Simulation summary

When TiSnSi2O8 [P3] is calculated with optB86b-vdW (remark: doubtful: it includes the strain energy of another functional's geometry), the enthalpy of mixing ΔH_mix from the P321 end members TiSiO4 and SnSiO4 is 4.029 meV per atom.